DFT results

Q: What does r2SCAN give for ErS on SiGe(001)?
A: The specific interfacial energy is 0.68 J/m^2.

Task: estimate the r2SCAN+rVV10 result for P63/mmc Mo2GaC(0001) on P2/c ScTaO4(110).
Answer: minimum interfacial distance 2.04 angstrom and interface dipole potential 0.77 eV

Task: estimate the r2SCAN with HSE06 band edges result for a TaRu/cadmium telluride (001) Schottky junction (remark: this method failed its lab check).
Answer: n-type barrier height 0.47 eV and p-type barrier height 0.77 eV

Q: What does r2SCAN+rVV10 with HSE06 band edges give for a Ta4AlC3(0001)/tungsten disulfide (0001) stack (remark: this method failed a lab check: a barrier's change between two metals on one substrate)?
A: The n-type barrier height is 0.53 eV and the p-type barrier height is 0.97 eV.

Q: What does r2SCAN give for Cr3Si on Si(111), with segregated Zn?
A: The specific interfacial energy is 1.48 J/m^2.

Task: estimate the r2SCAN+rVV10 result for an iridium(111) coating on scandium oxide (110).
Answer: equilibrium interface separation deq 1.97 angstrom

Q: What does r2SCAN+rVV10 give for P6422 TaSi2(0001) on P-1 In4Sn3O12(001)?
A: The minimum interfacial distance is 1.70 angstrom and the interface dipole potential is -0.76 eV.

Task: estimate the r2SCAN+rVV10 result for the rhodium(100)/strontium selenide (100) interface (remark: this method failed a lab check: work of separation).
Answer: work of separation 1.68 J/m^2

Q: What does r2SCAN+rVV10 give for Sb(0001) on TiSi2(010) (C54 structure)?
A: The work of separation is 0.89 J/m^2, the work of adhesion Wad (at most 2γ_metal) is 0.60 J/m^2, the contact angle θ is 0 degrees and the equilibrium interface separation deq is 1.90 angstrom.

Task: estimate the r2SCAN+rVV10 result for the Ba2ZnSb2(010)/t-HfO2(001) interface.
Answer: work of separation 0.93 J/m^2, minimum interfacial distance 2.75 angstrom and interface dipole potential -1.62 eV

Q: What does r2SCAN give for crystalline NbOs on an a-HfO2 substrate, with 4.5 interfacial O atoms per nm² (remark: a learned potential made the glass)?
A: The work function of the metal surface exposed by separating the interface is 5.029 eV and the unrelaxed interfacial separation energy per unit area is 3.327 J/m^2.

Q: What does HSE06 give for Cu_i at the GaAs/Ge(110) heterointerface (1.46×10¹⁴ cm⁻²) (remark: another sort of site lies lower)?
A: The energy of an interstitial in Ge away from the interface, relative to the main interface site is 0.01 eV, the substitutional impurity energy in the first atomic plane of germanium, referenced to the principal interfacial site is -0.17 eV, the energy of an interstitial at the interface relative to the main interface site is 0.00 eV and the relative energy of an interstitial in the bulk of GaAs (main interface site as zero) is 0.21 eV.